DFT results

According to Boltzmann equation in the hybrid HSE06+D3, orthorhombic SiS2 (space group Ibam) (temperature: 300) has an average lattice thermal conductivity at 300 K from the Boltzmann transport equation (HSE06) of 13.65 W m-1 K-1, a lowest principal lattice thermal conductivity (LTC) at 300 K from an HSE06 phonon BTE calculation of 1.45 W m-1 K-1, a lattice thermal conductivity anisotropy ratio κ_max/κ_min at 300 K (BTE, HSE06) of 26.10, an average fractional linewidth Γ/ω at T = 300 K from the HSE06 phonon BTE of 1.74 % and a proportion of lattice thermal conductivity due to interband phonon tunnelling at 300 K (Boltzmann transport, HSE06) of 1.41 %.
At the Boltzmann equation in the hybrid HSE06 level, Sr₂P₂Se₆ (space group P2₁/c) (temperature: 300) shows an average lattice thermal conductivity at 300 K from the Boltzmann transport equation (HSE06) of 0.946 W m-1 K-1, a lowest principal lattice thermal conductivity (LTC) at 300 K from an HSE06 phonon BTE calculation of 0.87 W m-1 K-1, a lattice thermal conductivity anisotropy ratio κ_max/κ_min at 300 K (BTE, HSE06) of 1.23, an average fractional linewidth Γ/ω at T = 300 K from the HSE06 phonon BTE of 2.78 % and a proportion of lattice thermal conductivity due to interband phonon tunnelling at 300 K (Boltzmann transport, HSE06) of 14.55 %.